DFT (PBE) run on rhombohedral ZrV4N5 (R-3m), in the ZrTi4N5 lattice finished: DOS within ~0.2 eV of E_F = 0.784 states/eV per atom
DFT (PBE) run on tetragonal Sr2ZrRuO6 (P4/mmm) finished: DOS within ~0.2 eV of E_F = 0.465 states/eV per atom, max. atomic spin moment m_s = 0.001 μ_B
HSE06@PBE run on monoclinic BaGa2As2 (P21/c), (010) plane strained biaxially by -4.5%, remaining dimensions unchanged finished: theoretical band gap E_g = 1.76 eV
r2SCAN+rVV10 run on monoclinic HfPtSe4 (C2/m), -2% equibiaxial strain in (100) finished: lattice parameter a = 13.53 Å, lattice parameter b = 3.653 Å, cell length c = 6.085 Å, calculated density = 8.184 g/cc, mean nearest-neighbour distance = 2.559 Å, shortest center-to-vertex distance in the Se coordination polyhedron = 2.534 Å
DFT-LDA run on 1T-tantalum disulfide (remark: doubtful: it includes the strain energy of another functional's geometry) finished: relative energy vs. the 2H polytype = 22.01 meV per atom
SCAN run on trigonal zirconium diselenide (ZrSe2) (P-3m1), ε_[11-20] = -1.5%, uniaxial finished: theoretical band gap E_g = 0.20 eV [measured: unstrained ZrSe2 (C6 (CdI2 type), P-3m1): optical gap = 1.2 eV (298 K)]
RPBE run on cubic Cr4GeS8 (F-43m) (remark: doubtful: it includes the strain energy of another functional's geometry) finished: formation energy per atom = -0.51 eV/atom
DFT-LDA run on hexagonal Cs6CuAgO2 (P-6m2) finished: theoretical direct band gap = 1.453 eV
DFT (PBE) run on tetragonal Li4PH (I41/a) finished: directionally averaged hole effective mass (harmonic mean) = 1.316 m_e
PET-OMat-S (machine-learned potential) run on triclinic InGa3Al2P2As4 (P1), ε_[100] = +1%, uniaxial finished: cell volume per atom = 23.7 Å^3/atom
PBEsol+D3(BJ) run on Na2H6SnSe6, 2D sheet finished: conduction band minimum below the vacuum level = 3.44 eV
WC run on La2FeAlO6 (P4/mmm) (remark: doubtful) finished: max. atomic spin moment m_s = 2.045 μ_B